Simulation summary

DFT (PBEsol) run on L12 FePd3, neutral Fe-on-Pd antisite, cell size N_atoms = 32 finished: electronic density of states near the Fermi level (within about 0.4 eV) = 0.929 states/eV per atom, degree of spin polarisation around E_F = -46.37 %, total spin magnetic moment of the cell = 36.48 μB, largest local magnetic moment (spin contribution) = 3.302 μB
DFT (LDA) run on Y2ClF (space group R3m), (11-20) surface, thickness t = 5.5 Å finished: electron affinity = 2.24 eV
AM05 run on LiGaS2 (lithium thiogallate) (space group Pmn21) (remark: doubtful: it includes the strain energy of another functional's geometry) finished: ΔE_f = -0.89 eV/atom
DFT (r2SCAN) run on ordered W0.5Mo0.5O3 (space group Pmn21), atomically thin sheet, thickness of 2 layers finished: electron affinity = 7.55 eV
PW91 run on MgO (space group Fm-3m), (110) surface, 8.8 Å film finished: surface energy σ = 2.16 J m-2 [experiment: MgO (Fm-3m): mean surface energy 1 J/m² (298 K, in vacuum)]
HSE06@PBE run on Mg2AsI (space group P3m1), (11-20) surface, thickness t = 4.1 Å finished: ionization potential = 5.51 eV
HSE06@PBE run on tetragonal strontium carbide (space group I4/mmm), (110) surface, thickness t = 5.8 Å finished: ionization potential = 5.54 eV
PBE0@PBE run on beta-silicon nitride, (0001) surface, thickness t = 7.3 Å finished: calculated E_g = 4.04 eV [experiment: bulk Si3N4 (amorphous): band gap 5.0 eV (298 K)]